Computed values

When LiZr2Te3 in P63/mmc is calculated with r2SCAN+rVV10, the volume is 24 Å^3/atom. When double perovskite Ca2AlTaO6 is calculated with r2SCAN, the formation energy per atom is -3.4 eV/atom. We ran PBE barriers and bonds in kinetic Monte Carlo on the Rh(100) surface kept at 400 K and dosed with copper at 0.03 ML/s and found that its log10 island density (cm^-2) is 12.08 and its uncovered fraction of the seed surface after depositing 1 ML is 7.64 %. When TlIF4 in P4/m is calculated with vdW-DF-cx, the net spin moment is 0.0 μB/atom. When BaIn2Te4 in Cccm is calculated with HSE06, the calculated direct band gap is 1.85 eV. We ran r2SCAN on LiZnAlF6 in Cmmm and found that its net spin moment is 0.0 μB/atom. We ran VASP (PBE) on MoC/HfO2 (2.5 nm)/SiO2 (0.7 nm) with 2 Al in the cap plane and found that its V_GS(th) is 0.0588 V, its log₁₀(J_gate) is -5.86 A/cm², its Q_ch/q is 8.94 10¹²/cm² and its effective work function of the gate electrode (Φ_m,eff) is 4.27 eV. We ran VASP (PBEsol) on CuAlS2:K (N_K = 10^18.8 cm⁻³, T_growth = 650 °C, anion share = 1, Cu share = 0.5) and found that its acceptor level E_A is 0.215 eV, its log10 of the number of compensating elementary charges per cm³ is 14.94 and its dopant supersaturation is 1.14 eV.